Simulation summary

crystal  space group  system  method  remark  formation energy [eV]
AuCu3  Pmmm, orthorhombic  neutral V_Au defect, 32-atom simulation cell, Au-rich chemical potentials  HSE06  doubtful: it includes the strain energy of another functional's geometry  1.09
Cs4RbCuSb2  R-3m  neutral Cu-on-Sb antisite, 32-atom cell, from the pure elements  optB88-vdW  doubtful: it includes the strain energy of another functional's geometry  3.36
Ti5Mo3C2N2  C2  neutral N vacancy, 36-atom cell, from the pure elements  r²SCAN  -  3.79
CsY2F7  Cmmm, orthorhombic  neutral V_F defect (site 2 of 3), 40-atom supercell, referenced to the pure elements  LDA  doubtful: it includes the strain energy of another functional's geometry  6.99
NiCu15  P-6m2  neutral Cu vacancy (site 3 of 5), 48-atom cell, Cu-rich  HSE06  doubtful: it includes the strain energy of another functional's geometry  1.17
Nb6AlGa  Pm-3  neutral Nb vacancy, 32-atom cell, from the pure elements  PBEsol  -  2.13
Sc6BSe5  C2/m, monoclinic  neutral V_Se defect (site 3 of 3), 36-atom supercell, referenced to the pure elements  PET-OMat-S (machine-learned potential)  -  3.91
Mg5LaY2  I4/mmm, tetragonal  neutral V_Y defect, 40-atom supercell, referenced to the pure elements  LDA  doubtful: it includes the strain energy of another functional's geometry  1.49
WTi2VC4  R-3m, rhombohedral  neutral v_C defect (next to 3 Ti and 3 V), 32-atom supercell, referenced to the pure elements  PET-MAD-S 1.6 (machine-learned potential)  -  0.52
Cd5Zn3S7Se  P3m1, trigonal  neutral Se_S defect (site 7 of 7), 48-atom supercell, referenced to the pure elements  r²SCAN  -  0.16
Ga4PAs2Sb  Pm  neutral Ga vacancy (next to 3 As and 1 Sb), 32-atom cell, from the pure elements  LDA  doubtful: it includes the strain energy of another functional's geometry  2.46
InGaSb2  R3m, rhombohedral  neutral In_Ga defect (site 1 of 2), 32-atom supercell, referenced to the pure elements  PET-OMAD-S (machine-learned potential)  -  0.07
Pd6Sn2P  P31m, trigonal  neutral V_Pd defect (10-fold site), 27-atom supercell, referenced to the pure elements  PBEsol  -  1.22
Cd6SSeTe4  P3m1, trigonal  neutral Se_Te defect (site 1 of 4), 36-atom supercell, referenced to the pure elements  LDA  doubtful: it includes the strain energy of another functional's geometry  -0.18
HgZn3STe3  P3m1, trigonal  neutral Hg_Zn defect (next to 3 S and 1 Te), 32-atom supercell, referenced to the pure elements  MACE-MPA-0 (machine-learned potential)  -  0.60
In5As3Sb2  C2/m  neutral Sb vacancy, 30-atom cell, from the pure elements  r²SCAN  -  -0.02
Cs2RuCl5Br  I4mm, tetragonal  neutral V_Ru defect, 36-atom supercell, referenced to the pure elements  PET-OMat-S (machine-learned potential)  -  3.29
Hf2TaS2Se4  P3m1, trigonal  neutral Ta_Hf defect (next to 3 S and 3 Se), 36-atom supercell, referenced to the pure elements  HSE06+D3(BJ)  doubtful: it includes the strain energy of another functional's geometry  2.41
RhPd2In4  I4/mmm, tetragonal  neutral V_Pd defect, 28-atom supercell, referenced to the pure elements  r²SCAN  -  0.88
In3AlP4  R-3m, rhombohedral  neutral H_i defect, 32-atom supercell, referenced to the pure elements  r2SCAN+SOC  doubtful: it includes the strain energy of another functional's geometry  0.12
Cs2InCl5  I4mm, tetragonal  neutral V_Cl defect (5-fold site), 32-atom supercell, referenced to the pure elements  PBEsol  -  2.68
Nb6Mn3O11  P-3m1, trigonal  neutral V_O defect (next to 2 Mn and 2 Nb), 40-atom supercell, referenced to the pure elements  PBEsol  not the ground state  5.22
Zr4MoIn3  P4/mmm, tetragonal  neutral V_Zr defect (12-fold site), 32-atom supercell, referenced to the pure elements  r²SCAN  -  1.01
TaCl4  C2/m, monoclinic  neutral V_Cl defect (site 2 of 3), 40-atom simulation cell, Cl-rich chemical potentials  PBEsol  doubtful: it includes the strain energy of another functional's geometry  3.29